Computed values

[r2SCAN] V2CoRhGe2 [Pm]: gap slope with pressure = -0.9 meV/GPa, computed gap slope with log volume = 0.18 eV, computed least direct gap slope with log volume = 0.18 eV, hydrostatic bulk modulus = 189 GPa
[r2SCAN] Hf₂ZrAs [Cmcm, #63]: mean Bader basin volume (Hf) = 20.0 Å³, mean Bader basin volume (Zr) = 18.0 Å³, mean Bader basin volume (As) = 23.4 Å³
[r2SCAN+rVV10] C4H8CuO6 [P-1]: nearest neighbours (H–O) = 0.97 Å, nearest neighbours (H–C) = 1.09 Å, nearest neighbours (C–O) = 1.26 Å, nearest neighbours (Cu–O) = 1.95 Å
[r2SCAN] CaNbO₂N [P2₁/c, #14]: mean Bader charge (Ca) = 1.57 e, mean Bader charge (Nb) = 2.70 e, mean Bader charge (O) = -1.33 e, mean Bader charge (N) = -1.61 e
[r2SCAN] LaSc₅Ru₆ [Immm, #71]: volume = 17.0 Å³ per atom
[r2SCAN] Ni3In4 [C2/m]: nearest neighbours (Ni–In) = 2.58 Å
[r2SCAN] LaCo₃Ga₂ [P6/mmm, #191]: mean Bader charge (La) = 1.35 e, mean Bader charge (Co) = -0.35 e, mean Bader charge (Ga) = -0.14 e
[r2SCAN] Ni₃AgO [Pm-3m, #221] (remark: metallic, and in good metals electrons carry most of the heat): bulk over shear modulus = 2.64, longitudinal sound speed = 5.18 km/s, transverse sound speed = 2.60 km/s, mean sound speed = 2.91 km/s, Debye temperature = 386 K, minimum lattice thermal conductivity = 1.1 W/(m K)
[HSE06] KNaBeH₄ [P6₃, #173]: computed band gap = 5.66 eV
[r2SCAN] Ca3IrIn3Sn2 [P-62m]: permittivity at 633 nm (ε1) = 1.2, permittivity at 633 nm (ε2) = 22
[r2SCAN] RhAgIn₂ [P4/mmm, #123]: resistivity times mean free path along worst axis = 13.4 ×10⁻¹⁶ Ω m²
[r2SCAN] Na₂Lu(CO₃)₂F [C2/c, #15]: formation energy = -2.37 eV per atom
[r2SCAN] SrB2S3O13 [Pnma]: field gradient Vzz (Sr) = 0.97 ×10²¹ V/m², field gradient's asymmetry (Sr) = 0.38, quadrupole coupling size (Sr) = 7.13 MHz, highest NQR line (Sr) = 1.17 MHz, field gradient Vzz (B) = -0.70 ×10²¹ V/m², field gradient's asymmetry (B) = 0.31
[r2SCAN] Rh₃Pt [Pm-3m, #221]: permittivity at 633 nm (ε1) = -32, permittivity at 633 nm (ε2) = 30
[r2SCAN] Co₂HfIn [P4/mmm, #123]: reflectance (450 nm) = 51 %, reflectance (550 nm) = 50 %, reflectance (633 nm) = 49 %, reflectance (650 nm) = 48 %
[r2SCAN+rVV10] Cs₂Pr₂PaSe₆ [C2/m, #12]: electron density of states mass = 0.99 m_e, effective density of conduction states at 300 K = 2.5e+19 per cm³, distance to the next conduction band of its spin = 0.03 eV, distance to the conduction bottom of the other spin = 0.07 eV, hole density of states mass = 11 m_e, effective density of valence states at 300 K = 9.4e+20 per cm³